Computed values

compound; case; theory; remark; highest H vibrational frequency in the harmonic approximation [cm-1]; QB(H) [e]
interstitial H in amorphous InGaZnO4 (cooled at 270 K/ps); charge -1, with H bonded to Ga at 1.57 Å, and 2.37 Å from the nearest O; r²SCAN; "a learned potential made the glass; this method's wavenumbers just missed their lab check"; 1901; -0.46
V_OH defect (one H inside an O vacancy) in a-In-Ga-Zn-O with In:Ga:Zn = 2:1:1; charge -1, with H bonded to Ga at 1.63 Å, Ga at 1.79 Å, and 2.41 Å from the nearest O; r²SCAN; "a learned potential made the glass; this method's wavenumbers just missed their lab check"; 1743; -0.45
H interstitial in amorphous In-Zn-O (In:Zn = 1:3); charge -1, with H bonded to Zn at 1.68 Å, In at 1.86 Å, Zn at 2.24 Å, and 2.40 Å from the nearest O; r²SCAN; "a learned potential made the glass; this method's wavenumbers just missed their lab check"; 1604; -0.45
an O vacancy holding one H in amorphous In-Ga-Zn oxide (In:Ga:Zn = 3:1:2); charge +1, with H bonded to Zn at 1.78 Å, In at 1.96 Å, In at 2.10 Å, and 2.61 Å from the nearest O; r²SCAN; "a learned potential made the glass; this method's wavenumbers just missed their lab check"; 1317; -0.47
V_OH defect (one H inside an O vacancy) in a-In-Ga-Zn-O with In:Ga:Zn = 5:1:6; charge +1, with H bonded to Ga at 1.64 Å, Zn at 1.86 Å, and 2.75 Å from the nearest O; r²SCAN; "a learned potential made the glass; this method's wavenumbers just missed their lab check"; 1586; -0.44
V_OH defect (one H inside an O vacancy) in a-In-Ga-Zn-O with In:Ga:Zn = 3:1:1; charge -1, with H bonded to In at 1.81 Å, Zn at 1.82 Å, and 2.45 Å from the nearest O; r²SCAN; "a learned potential made the glass; this method's wavenumbers just missed their lab check"; 1477; -0.41
interstitial hydrogen in amorphous indium gallium zinc oxide (In:Ga:Zn = 1:2:1); charge -1, with H bonded to Zn at 1.68 Å, In at 1.98 Å, and 2.44 Å from the nearest O; r²SCAN; "a learned potential made the glass; this method's wavenumbers just missed their lab check"; 1399; -0.46
V_OH defect (one H inside an O vacancy) in a-In-Ga-Zn-O with In:Ga:Zn = 1:1:2; charge -1, with H bonded to Zn at 1.58 Å, In at 2.14 Å, and 2.38 Å from the nearest O; r²SCAN; "a learned potential made the glass; this method's wavenumbers just missed their lab check"; 1765; -0.45
V_O containing one H in a-Ga2O3; charge +1, with H bonded to Ga at 1.62 Å, Ga at 2.04 Å, Ga at 2.18 Å, and 2.44 Å from the nearest O; r²SCAN; "a learned potential made the glass; this method's wavenumbers just missed their lab check"; 1704; -0.49
V_O filled by one H in amorphous Ga-Zn-O, Ga:Zn = 1:5; charge +1, with H bonded to Ga at 1.59 Å, Zn at 1.74 Å, and 2.75 Å from the nearest O; r²SCAN; "a learned potential made the glass; this method's wavenumbers just missed their lab check"; 1920; -0.42
V_OH defect (one H inside an O vacancy) in a-In-Ga-Zn-O with In:Ga:Zn = 1:3:6; charge +1, with H bonded to Ga at 1.70 Å, Zn at 1.72 Å, and 2.73 Å from the nearest O; r²SCAN; "a learned potential made the glass; this method's wavenumbers just missed their lab check"; 1623; -0.45
interstitial hydrogen in amorphous indium gallium zinc oxide (In:Ga:Zn = 1:1:4); charge -1, with H bonded to Zn at 1.60 Å, Zn at 1.73 Å, and 2.62 Å from the nearest O; r²SCAN; "a learned potential made the glass; this method's wavenumbers just missed their lab check"; 1660; -0.41